[RPBE//r²SCAN+rVV10] clean Y₂O₃(111), bixbyite (D5_3) structure, reaction Y* + Hacnac(g) → Y(acnac)* + H* (on O) (acnac = 4-iminopent-2-en-2-olate) at a top Y atom (originally bonded to 5 O), 1.94 nm² supercell (remark: not checked against measurements; a state may be metastable): reaction energy of the ligand's uptake = -0.69 eV
[rev-vdW-DF2//r²SCAN+rVV10] α-AlF3(01-12) with one added AlF3 unit, reaction Al(CH3)2* + F* + CH4(g) → Al(CH3)3* + HF(g) at the added Al atom (originally bonded to 5 F), 1.92 nm² cell (remark: not checked against measurements; a state may be metastable): reaction energy of the ligand's uptake = 2.85 eV
[RPBE//r²SCAN+rVV10] beta-PbF₂ (111), reaction Pb* + F* + Al(CH3)3(g) → Pb(CH3)* + AlF(CH3)2(g) at a top Pb atom (originally bonded to 7 F), 1.35 nm² supercell (remark: not checked against measurements): reaction energy of the ligand's uptake = 1.99 eV
[r²SCAN+rVV10] SrF2(111), reaction Sr* + F* + Hacac(g) → Sr(acac)* + HF(g) at a top Sr atom (originally bonded to 7 F), 1.29 nm² cell (remark: not checked against measurements): reaction energy of the ligand's uptake = 0.40 eV
[HSE06-D3(BJ)//r²SCAN+rVV10] crystalline SiO₂ in the α-cristobalite form, (101) face, with 4.9 F atoms/nm², reaction Si* + F* + H2O(g) → Si(OH)* + HF(g) at a top Si atom (originally bonded to 3 O and 1 F), 1.63 nm² supercell (remark: not checked against measurements): reaction energy of the ligand's uptake = 0.31 eV
[r²SCAN+rVV10] fluorinated monoclinic HfO₂(1̄11) surface at a F coverage of 18.3 nm⁻², reaction Hf* + F* + Hacnac(g) → Hf(acnac)* + HF(g) (acnac = 4-iminopent-2-en-2-olate) at a top Hf atom (originally bonded to already come out onto the surface, 6.3 Å from its site, and has 6 F), rebuilt surface structure, A_cell = 1.31 nm² (remark: not checked against measurements; the surface has many rebuilt forms, and lower ones may exist; the surface is metastable, as it has a lower form): reaction energy of the ligand's uptake = -0.87 eV
[r²SCAN+rVV10] β-ZrF4(100), reaction ZrH* + F* + H2(g) → ZrH2* + HF(g) at a top Zr atom (originally bonded to 6 F), 1.54 nm² cell (remark: not checked against measurements): reaction energy of the ligand's uptake = 2.19 eV
[ωB97M-V//r²SCAN+rVV10] amorphous Al₂O₃ film surface carrying 7.2 fluorine atoms per nm², reaction Al(Me2amd)2* + F* + H(Me2amd)(g) → Al(Me2amd)3* + HF(g) (Me2amd = N,N'-dimethylacetamidinate) at a top Al atom (originally bonded to 2 O and 2 F), 1.11 nm² supercell (remark: not checked against measurements; crowded by its periodic images; one patch of a glass that a learned potential made; the surface is metastable, as it has a lower form): reaction energy of the ligand's uptake = 0.74 eV
[HSE06-D3(BJ)//r²SCAN+rVV10] fluorinated monoclinic ZrO2(-111), with 18.0 F per nm², reaction ZrI2* + F* + HI(g) → ZrI3* + HF(g) at a top Zr atom (originally bonded to already come out onto the surface, 6.4 Å from its site, and has 6 F), in a rebuilt form of the surface, 1.33 nm² cell (remark: not checked against measurements; a state may be metastable; the surface has many rebuilt forms, and lower ones may exist; the surface is metastable, as it has a lower form): reaction energy of the ligand's uptake = 0.13 eV
[RPBE//r²SCAN+rVV10] NiCl2(10-14), reaction Ni* + dmpe(g) → Ni(dmpe)* (dmpe = 1,2-bis(dimethylphosphino)ethane) at a top Ni atom (originally bonded to 5 Cl), 1.44 nm² cell (remark: not checked against measurements): reaction energy of the ligand's uptake = -1.15 eV
[ωB97M-V//r²SCAN+rVV10] δ-ZnCl2(100), reaction Zn* + NMe3(g) → Zn(NMe3)* at a top Zn atom (originally bonded to 4 Cl), 1.82 nm² cell (remark: not checked against measurements): reaction energy of the ligand's uptake = -0.98 eV
[r²SCAN+rVV10] fluorinated β-Ga2O3(010), with 11.6 F per nm², reaction Ga* + N2H4(g) → Ga(N2H4)* at a top Ga atom (originally bonded to 3 F and 2 O), 1.37 nm² cell (remark: not checked against measurements; the surface is metastable, as it has a lower form): reaction energy of the ligand's uptake = -2.32 eV
[rev-vdW-DF2//r²SCAN+rVV10] F-terminated bixbyite In₂O₃(111) (3.4 F nm⁻²), reaction In* + F* + HBr(g) → InBr* + HF(g) at a top In atom (originally bonded to 3 O and 3 F), 1.78 nm² supercell (remark: not checked against measurements): reaction energy of the ligand's uptake = -0.54 eV
[r²SCAN+rVV10] pristine wurtzite ZnO(101̄0), reaction ZnCl2(THF)* + THF(g) → ZnCl2(THF)2* at a top Zn atom (originally bonded to 3 O), 1.34 nm² supercell (remark: not checked against measurements; a state may be metastable): reaction energy of the ligand's uptake = -0.75 eV
[RPBE//r²SCAN+rVV10] beta-ZrF₄ (1̄11), reaction Zr(CO)* + CO(g) → Zr(CO)2* at a top Zr atom (originally bonded to 6 F), 1.80 nm² supercell (remark: not checked against measurements; a state may be metastable): reaction energy of the ligand's uptake = 0.34 eV
[r²SCAN+rVV10] fluorinated rutile SnO2(110), with 9.3 F per nm², reaction Sn* + F* + Sn(acac)2(g) → Sn(acac)* + SnF(acac)(g) at a top Sn atom (originally bonded to 5 O and 1 F), 1.29 nm² cell (remark: not checked against measurements; sensitive to the slab's thickness): reaction energy of the ligand's uptake = -0.19 eV